Calculated properties

Si3GeSn2 in I-4m2 | PET-OMat-S (machine-learned potential) | lowest optical phonon at the zone centre (negative if imaginary) 66.40 cm⁻¹ | mean lattice thermal conductivity at 300 K 43.11 W/(m K) | lattice thermal conductivity across the c axis at 300 K 48.00 W/(m K) | mean lattice thermal conductivity at 300 K with a single isotope of each element 53.02 W/(m K)
BiLu2SbO6 in R3, -1% biaxial strain in the (0001) plane | r2SCAN meta-GGA | lowest optical phonon at the zone centre (negative if imaginary) 51.93 cm⁻¹ | mean electronic relative permittivity 4.150 | long-wavelength refractive index (mean over directions) 2.037 | birefringence (extraordinary less ordinary index) -0.046
ScCsS2 in P63/mmc, at 1.5 GPa | GGA-PBEsol | lowest optical phonon at the zone centre (negative if imaginary) 53.11 cm⁻¹ | mean electronic relative permittivity 6.273 | long-wavelength refractive index (mean over directions) 2.505 | birefringence (extraordinary less ordinary index) -0.214
pyrite-type SiO2 in Pa-3, at 3 GPa | non-SCC DFTB (tight binding) | lowest optical phonon at the zone centre (negative if imaginary) 375.1 cm⁻¹